Simulation summary

| compound | space group | case | theory | energy of formation [eV] |
|---|---|---|---|---|
| LiBiO<sub>3</sub> (lithium bismuthate) | C2/m | Va<sub>O</sub><sup>0</sup> center, oxygen chemical potential at its upper limit | r2SCAN | 1.72 |
| Cu3MgScSe4 | P-43m | neutral Se vacancy, Se-rich | r2SCAN | 3.62 |